[r2SCAN-D4//ωB97X-D3(BJ)] gas-phase dissociative electron attachment e⁻ + In(OiPr)3 → In(OiPr)2 + OiPr⁻ (remark: not checked against measurements): thermochemical threshold energy at 0 K = 1.15 eV